Computed values

compound  space group  system  theory  remark  result
Mg2Al2S2Se3  P-3m1  -1.5% uniaxial strain along [1-100]  rVV10  -  total energy per atom referenced to zero strain 1.385 meV atom⁻¹; longitudinal stress in uniaxial tension (+) or compression (−) -1.278 GPa
AlSc2In3N6  P3m1  -  r²SCAN+rVV10  doubtful  electron effective mass 0.52 m0
ordered Cs$_{0.5}$Na$_{0.5}$YSe$_2$  P$\bar{6}$m2, No. 187  -  GGA-PBEsol  -  formation energy from the elements -1.72 eV per atom
CaSb$_2$TiO$_6$  R3, No. 146  -  MACE-MPA-0 (machine-learned potential)  -  formation energy from the elements -2.30 eV per atom
Sc$_2$Mn$_3$Ir  R$\bar{3}$m, No. 166  -  r²SCAN  doubtful: it relaxed to a cell whose proportions differ from the given one's by over 8%  formation energy from the elements -0.39 eV per atom
WPt$_2$Ni$_2$  C2/m, No. 12  -  HSE06  -  calculated VBM–CBM gap 0.00 eV
Na$_2$SnTeO$_6$  R3, No. 146  +2% uniaxial strain parallel to [0001]  r²SCAN+D3(BJ)-ATM  -  lowest optical-branch frequency at the BZ center (negative for an imaginary mode) 144.6 cm^-1; mean electronic dielectric constant ε$_∞$ 3.071; direction-averaged n(0) 1.752; signed birefringence (n$_ε$ − n$_ω$) -0.194
ordered AlAs$_{0.75}$Sb$_{0.25}$  R3m, No. 160  in the Ga$_4$As$_3$Sb lattice  MACE-MPA-0 (machine-learned potential)  without LO-TO splitting  highest-frequency Γ mode without LO–TO splitting 345 cm^-1
SnGeHfO$_6$  P312, No. 149  -  HSE06  without LO-TO splitting  highest-frequency Γ mode without LO–TO splitting 737 cm^-1
Cd5S4Se  R3m  at 8 GPa  HSE06  -  calculated VBM–CBM gap 1.92 eV
tantalum(IV) selenide  R$\bar{3}$m, No. 166  +3% (0001) biaxial strain  optPBE-vdW  without LO-TO splitting  highest-frequency Γ mode without LO–TO splitting 240 cm^-1
SrZnGa$_2$O$_5$  C2, No. 5  -  r²SCAN  -  volume 12.8 Å^3/atom
AgCuMgSiSe$_4$  I$\bar{4}$, No. 82  -  LDA  -  calculated VBM–CBM gap 0.59 eV
thallium aluminum molybdate  P$\bar{3}$m1, No. 164  -  PET-MAD-S 1.6 (machine-learned potential)  -  volume 16.4 Å^3/atom
Ta$_2$PtAl$_3$  R$\bar{3}$m, No. 166  in the Ta$_2$CoAl$_3$ lattice  rVV10  -  calculated VBM–CBM gap 0.00 eV
PbCdSn2TeSe3  Pmmm  -  HSE06  -  calculated VBM–CBM gap 0.00 eV